Computed values

## α-Al2O3 (R-3c), C on Al's site next to Ca on Al's site, charge +1, spin 1/2, about C1 symmetry, nucleus: Ca with 6 O at 2.08 to 2.34 Å, part of the defect, 2.08 Å from the atom with the most spin
DD-PBE0 on HSE06 geometries results
remark: a lower, rearranged state exists
quadrupole coupling eQVzz/h of ⁴³Ca: -5.04 MHz
net spin on the atom (in its Voronoi cell): 0.017 electrons

## monoclinic ZrO₂, Ti atom occupying a Zr lattice site neighboring a Ca atom occupying a Zr lattice site, charge -1, spin 1/2, about C1 symmetry, nucleus: Ca with 7 O at 2.20 to 2.56 Å, part of the defect, 4.54 Å from the atom with the most spin
PBEsol on HSE06 geometries results
remark: this charge is never the stable one
quadrupole coupling eQVzz/h of ⁴³Ca: -4.53 MHz
net spin on the atom (in its Voronoi cell): 0.007 electrons

## cubic Y₂O₃, Zr atom occupying an Y lattice site neighboring a Ca atom occupying an Y lattice site, charge +1, spin 1/2, on the Y site with 6 O at a mean 2.28 Å and the Y site with 6 O at a mean 2.28 Å, about C1 symmetry, nucleus: Ca with 6 O at 2.34 to 2.50 Å, part of the defect, 2.5 Å from the atom with the most spin
HSE06 results
quadrupole coupling eQVzz/h of ⁴³Ca: -5.10 MHz
field-gradient asymmetry η: 0.31
net spin on the atom (in its Voronoi cell): 0.000 electrons
net s spin on the atom (in its PAW sphere): -0.001 electrons
net d spin on the atom (in its PAW sphere): -0.001 electrons

## rutile SnO₂ (P4₂/mnm), Ca atom occupying a Sn lattice site, charge 0, spin 1, about C2v symmetry, nucleus: Ca with 6 O at 2.17 to 2.38 Å, part of the defect, 2.38 Å from the atom with the most spin
DD-PBE0 on HSE06 geometries results
quadrupole coupling eQVzz/h of ⁴³Ca: -4.26 MHz
net spin on the atom (in its Voronoi cell): -0.007 electrons